CaAu2 in P63/mmc by r2SCAN => ε<sub>2</sub> at 3 eV excluding the intraband (Drude) term 9.2, ε<sub>2</sub> at 5 eV excluding the intraband (Drude) term 4.7